First-principles data

LaPu2B6C3 (space group R-3m) by LDA (remark: not the ground state; doubtful: it includes the strain energy of another functional's geometry) → energy relative to the composition-weighted average of PuB2C and LaB2C in their R-3m forms -4.571 meV atom⁻¹